Q: What does DFT (PBEsol) give for Pb₃ZnSeTe₃ in Cm?
A: The mean distance from the Pb site to its 4 nearest neighbours is 3.103 Å.

Task: estimate the DFT (r2SCAN) result for Li₄Sr₃SnPbN₆ in Cm.
Answer: mean distance from the Pb site to its 4 nearest neighbours 2.224 Å

Task: estimate the DFT (PBEsol) result for PbBiF5 in C2/c.
Answer: mean distance from the Pb site to its 4 nearest neighbours 2.366 Å

Q: What does DFT (r2SCAN) give for Cd₂Pb₂AsP₂Sb in C2?
A: The mean distance from the Pb site to its 4 nearest neighbours is 2.730 Å.

Q: What does DFT (PBEsol) give for PbGe in Cm?
A: The mean distance from the Pb site to its 4 nearest neighbours is 3.032 Å.

Q: What does DFT (r2SCAN) give for Pb4STe3 in C2/m?
A: The mean distance from the Pb site to its 4 nearest neighbours is 3.171 Å.

Q: What does DFT (r2SCAN) give for SnGe2Pb2 in Cm?
A: The mean distance from the Pb site to its 4 nearest neighbours is 2.914 Å.